Compound; Space group; Functional; Result
tetragonal Cu5La4Y; #123; DFT-r2SCAN; "plasma frequency 4.86 eV; Fermi-surface rms average of vF 5.70 ×10⁵ m/s; ρλ 12.2 ×10⁻¹⁶ Ω m²; ħω_p,min 4.14 eV; highest plasma frequency ωp in any direction 5.18 eV; ρλ along the most favorable axis 10.8 ×10⁻¹⁶ Ω m²"
MnCuZn2; P4/mmm; DFT-r2SCAN; "plasma frequency 6.30 eV; Fermi-surface rms average of vF 8.01 ×10⁵ m/s; ρλ 10.3 ×10⁻¹⁶ Ω m²; ħω_p,min 6.22 eV; highest plasma frequency ωp in any direction 6.34 eV; ρλ along the most favorable axis 9.69 ×10⁻¹⁶ Ω m²"
monoclinic Ca4PdPt; #15; DFT-r2SCAN; "plasma frequency 2.00 eV; Fermi-surface rms average of vF 2.99 ×10⁵ m/s; ρλ 41.6 ×10⁻¹⁶ Ω m²; ħω_p,min 1.82 eV; highest plasma frequency ωp in any direction 2.28 eV; ρλ along the most favorable axis 33.3 ×10⁻¹⁶ Ω m²"
monoclinic FeMn2Se4; #12; DFT-r2SCAN; "plasma frequency 2.51 eV; Fermi-surface rms average of vF 4.07 ×10⁵ m/s; ρλ 34.0 ×10⁻¹⁶ Ω m²; ħω_p,min 1.78 eV; highest plasma frequency ωp in any direction 2.85 eV; ρλ along the most favorable axis 26.7 ×10⁻¹⁶ Ω m²"
monoclinic Ag7Ca3Zn4; #12; DFT-r2SCAN; "plasma frequency 4.79 eV; Fermi-surface rms average of vF 6.66 ×10⁵ m/s; ρλ 15.6 ×10⁻¹⁶ Ω m²; ħω_p,min 4.06 eV; highest plasma frequency ωp in any direction 5.50 eV; ρλ along the most favorable axis 12.1 ×10⁻¹⁶ Ω m²"
Fe7Sn8; P2/m; DFT-r2SCAN; "plasma frequency 4.10 eV; Fermi-surface rms average of vF 5.40 ×10⁵ m/s; ρλ 18.7 ×10⁻¹⁶ Ω m²; ħω_p,min 3.19 eV; highest plasma frequency ωp in any direction 4.84 eV; ρλ along the most favorable axis 13.5 ×10⁻¹⁶ Ω m²"
hexagonal Al2Hf3Pd3; #193; DFT-r2SCAN; "plasma frequency 2.72 eV; Fermi-surface rms average of vF 3.19 ×10⁵ m/s; ρλ 22.3 ×10⁻¹⁶ Ω m²; ħω_p,min 2.31 eV; highest plasma frequency ωp in any direction 3.39 eV; ρλ along the most favorable axis 14.7 ×10⁻¹⁶ Ω m²"
L12 Pt3In; Pm-3m; DFT-r2SCAN; "plasma frequency 4.90 eV; Fermi-surface rms average of vF 4.34 ×10⁵ m/s; ρλ 9.76 ×10⁻¹⁶ Ω m²"